According to r²SCAN, the (001) surface of Tm3Pd4Ge4 (space group Immm) has a surface energy of 1.4 J/m².
At the r2SCAN+rVV10 level, a (221)-oriented surface of Hf2NbIn (space group Cmcm) shows a surface energy of 2.1 J/m².